We ran r²SCAN+rVV10 on La6CN2 (C2/m) and found that its mean Bader charge (La) is 0.93 e, its mean Bader charge (C) is -1.98 e and its mean Bader charge (N) is -1.82 e.

We ran DFT-r2SCAN on CaCu3O4 (Pm-3n) and found that its Curie Weiss temperature is -262 K.

We ran DFT-r2SCAN on YPt6Cu (P4/mmm) and found that its absorption of a small sphere in water (400 to 700 nm) is 13 μm²/μm³ and its absorption of a small sphere in water (700 to 1350 nm) is 4.2 μm²/μm³.

We ran DFT-r2SCAN on gallium aluminum chromium sulfide (GaAl2CrS6) (C2/c, No. 15) and found that its elastic constant (C46) is 12.7 GPa.

We ran DFT-HSE06 on C6H9N5O4 (P-1, No. 2) and found that its calculated least direct gap is 4.90 eV and its calculated band gap with spin-orbit coupling is 4.90 eV.

When Rb2MnCl2F2 (I4/mmm, No. 139) is calculated with r²SCAN+U, the electron density of states mass is 0.47 m_e, the effective density of conduction states at 300 K is 8.2e+18 per cm³, the distance to the next conduction band of its spin is 0.35 eV, the hole mass is 9.5 m_e, the hole density of states mass is 7.3 m_e and the effective density of valence states at 300 K is 4.9e+20 per cm³.

When lanthanum cobalt aluminum silicide (La3CoAl3Si2) (P-62m, No. 189) is calculated with DFT-r2SCAN, the energy of formation is -0.58 eV per atom.

When barium platinum arsenide (BaPt3As3) (Pm-3n, No. 223) is calculated with DFT-r2SCAN, the density is 9.63 g/cm³.

We ran r²SCAN+rVV10 on indium tin selenide (In2SnSe3) (P21/m, No. 11) and found that its elastic constant (C46) is -1.6 GPa.

When Sr3Ca12Mg (P4/mmm) is calculated with DFT-r2SCAN, the mean Bader charge (Sr) is 0.87 e, the mean Bader charge (Ca) is 0.00 e and the mean Bader charge (Mg) is -2.60 e.

We ran r²SCAN+U shifted to the HSE06 gap on Mn3O2F4 (C2/m, No. 12) and found that its calculated onset above band gap is 0.03 eV, its onset of direct absorption at 10 per μm is 2.54 eV, its direct absorption at 589 nm is 0.00 per μm and its efficiency of an ideal solar cell 0.5 μm thick by direct absorption is 17.6 %.

We ran DFT-r2SCAN on Zr3Co2NiAl3 intermetallic (P-62m, No. 189) and found that its largest spin moment within a sphere is 1.04 μB, its mean spin splitting in the top 1 eV of filled states is 0.012 eV, its mean spin splitting in the bottom 1 eV of empty states is 0.009 eV, its largest spin polarisation of a current is 0.0 % and its best other order less best altermagnet is 14 meV per magnetic atom.

When BaNi3S3 (P63/m) is calculated with DFT-r2SCAN, the volume is 18.0 Å³ per atom.

When Na4MgSi2Se6 (C2, No. 5) is calculated with DFT-r2SCAN, the electron mass (along b) is 0.50 m_e, the electron mass (at 5° from [101]) is 0.65 m_e and the electron mass (along [10−1]) is 4.0 m_e.

We ran DFT-r2SCAN on Ni2ZnGa (Fm-3m) and found that its wavelength (dip in reflectance) is 420 nm and its reflectance (dip in reflectance) is 26 %.

We ran DFT-r2SCAN on scandium titanium carbide (Sc2Ti2C3) (C2/m, No. 12) and found that its plasma frequency is 2.54 eV, its rms Fermi velocity is 2.68 ×10⁵ m/s, its resistivity times mean free path is 22.7 ×10⁻¹⁶ Ω m², its lowest plasma frequency is 1.88 eV, its highest plasma frequency is 2.83 eV and its resistivity times mean free path along best axis is 16.5 ×10⁻¹⁶ Ω m².